crystal & symmetry & system & functional & calculated smallest direct gap [eV] \\
\hline
trigonal GaIn$_{7}$S$_{4}$Se$_{4}$ & P3m1, No. 156 & - & HSE06+D3 & 1.458 \\
Cd4ZnS5 & R3m & +2.4% biaxial strain in the (0001) plane & HSE06 hybrid DFT & 2.127 \\